DFT results

At the r2SCAN with HSE06 band edges level, the N_O defect in trigonal ScAlTeO6 in #163 shows a transition level ε(2+/3+) measured from the VBM of 0.90 eV, a transition level ε(2+/3+) measured down from the CBM of 4.39 eV, a transition level ε(−/0) measured from the VBM of 2.91 eV and a transition level ε(−/0) measured down from the CBM of 2.38 eV.